r²SCAN+rVV10 predicts that C8H9NO3 [#2] has an elastic constant (C11) of 42.7 GPa, an elastic constant (C12) of 9.4 GPa, an elastic constant (C13) of 17.1 GPa, an elastic constant (C22) of 20.6 GPa, an elastic constant (C23) of 8.4 GPa and an elastic constant (C33) of 21.1 GPa.
r²SCAN+rVV10 gives Ba2GeP2 [#14] a distance to the next valence band of 0.00 eV.
r²SCAN+rVV10 gives NaYZnCl6 [#163] an energy above hull of 22 meV/atom, a cohesive energy of 3.81 eV/atom and a density of 2.92 g/cm³.
r²SCAN+rVV10 predicts that CoVSe4 [#8] has a mean Bader charge (Co) of 0.49 e, a mean Bader charge (V) of 1.40 e and a mean Bader charge (Se) of -0.47 e.
r²SCAN gives the 119Sn Mössbauer spectrum of La2Ni4SnAs3 [#115] an isomer shift against CaSnO3 or SnO2 (Sn) of 1.95 mm/s, a quadrupole splitting (Sn) of 1.86 mm/s, a field gradient Vzz (Sn) of -22.4 ×10²¹ V/m² and a field gradient's asymmetry (Sn) of 0.00.
r²SCAN predicts that NbGaGe [#63] has a shear modulus of 95.8 GPa, a Young's modulus of 236 GPa, a Poisson ratio of 0.23, a density of 8.00 g/cm³, a hydrostatic bulk modulus of 143 GPa and a universal anisotropy index of 0.33.
r²SCAN predicts that PuGa4 [#74] has a width of hyperbolic range of 0.00 eV and a mean interband ε2 from 800 to 2500 nm of 67.
r²SCAN+rVV10 gives LaAgSnTe3 [#63] an electrons per atom (filled shells, Ag 4d) of 9.8, a band centre from the valence band top (filled shells, Ag 4d) of -4.33 eV, an electrons per atom (filled shells, La 5d) of 2.0, an electrons per atom (filled shells, La 4f) of 0.2, a band centre from the valence band top (filled shells, La 4f) of -1.23 eV and an electrons per atom (filled shells, Sn 5s) of 1.9.